First-principles data

Task: estimate the detailed balance with unit sticking on rev-vdW-DF2 result for Al(N(CH3)2)2(dmap) adsorbed on Al-terminated NiAl(100) (dmap: 1-dimethylamino-2-propoxide) (remark: this method missed its lab check on binding energies).
Answer: log10(k$_d$/s⁻¹) for desorption at 200 °C -13.9, log10(k$_d$/s⁻¹) for desorption at 300 °C -7.9 and log10(k$_d$/s⁻¹) for desorption at 400 °C -3.7

Task: estimate the detailed balance with unit sticking on rev-vdW-DF2 result for CH$_3$Cl adsorbed on the Al-terminated Ni$_2$Al$_3$(10$\bar{1}$1) surface (remark: this method missed its lab check on binding energies).
Answer: log10(k$_d$/s⁻¹) for desorption at 200 °C 10.4, log10(k$_d$/s⁻¹) for desorption at 300 °C 11.0 and log10(k$_d$/s⁻¹) for desorption at 400 °C 11.4